Q: What does ωB97X-D3(BJ) give for gaseous NbCl5(OMe2)⁻ (doublet, anion of: pentachloro(dimethyl ether)niobium)?
A: The highest Hirshfeld spin population on one Cl atom is 0.07 and the Hirshfeld spin population on the dimethyl ether ligand is 0.02.